We ran DFT-r2SCAN on Sn (I41/amd) (white-tin-type structure, in shear on (010) along [001], other stresses relaxed) and found that its strain energy at 1.4% shear strain is 0.5 meV atom⁻¹, its strain energy at 3.5% shear strain is 2.9 meV atom⁻¹, its strain energy at 5.2% shear strain is 6.3 meV atom⁻¹, its strain energy at 6.1% shear strain is 8.3 meV atom⁻¹, its strain energy at 7% shear strain is 10.6 meV atom⁻¹ and its strain energy at 7.4% shear strain is 11.7 meV atom⁻¹.

When the F-43m phase of BP with Si-for-B substitution at 6.25% of the B positions (doping level 2.7×10²¹ cm⁻³) (periodic array of neutral dopants, at the undoped r2SCAN lattice, site symmetry -43m) is calculated with DFT-r2SCAN (remark: not checked against measurements), the avg. NN bond length at the Si atom is 2.162 Å, the Si offset from the regular lattice position is 0.00 Å and the avg. NN bond length of the replaced host atom (undoped) is 1.964 Å.